DFT results

Crystal; Symmetry; Method; Result
Pr2Ni12Ge7; P-6, No. 174; DFT-r2SCAN; V/N 13.9 Å3/atom
Mg6GaSn2; P-62m, No. 189; OFR2; heat of formation -0.17 eV per atom
Li3ReN3; P21/c, No. 14; DFT-HSE06; calculated Eg^dir 2.78 eV
majindeite (Mg2Mo3O8); -; r²SCAN+U; formation energy of a surface O vacancy 1.66 eV